the reaction Rh(C2H4)2Cp(g) + 1/2 CH3OH(g) → Rh(s) + CpH(g) + 2 C2H4(g) + 1/2 HCHO(g) was studied in ωB97M-V with measured sublimation enthalpies (remark: this method missed its lab check), where its enthalpy change of the reaction at 298 K equals 0.23 eV.